Calculations on ordered HgSn0.5Si0.5P2 [#82] with MS2 yield a computed minimum direct energy gap of 0.821 eV.

Calculations on BAl3P4 [#38] with RS-DDH yield a computed minimum direct energy gap of 1.685 eV.

Calculations on BeAu2GeO4 [I-4] with HSE06 hybrid DFT (remark: doubtful) yield a computed minimum direct energy gap of 0.736 eV.

With HISS, we obtain for C23H25NO4 [P-1] a computed minimum direct energy gap of 2.844 eV.